First-principles data

Crystal  System  Functional  Lowest of the three vibrational frequencies of O (host atoms fixed) [cm-1]  O vib. freq. (fixed host, 2nd highest of 3 modes) [cm-1]  Vibrational wavenumber of O in the frozen host (highest of its three modes) [cm-1]
subsurface interstitial O in stepped Rh(211)  the most weakly bound atom of an adsorbed layer of 5.6 O atoms/nm² (4 per cell), with the others left on the surface, most stable site 2.15 to 4.3 Å deep  rev-vdW-DF2  563  586  612
Al-terminated Al3Ti(110) with subsurface interstitial O  the most weakly bound atom of an adsorbed layer of 5.7 O atoms/nm² (4 per cell), with the others left on the surface, most stable site 2.15 to 5 Å deep  rev-vdW-DF2  406  425  536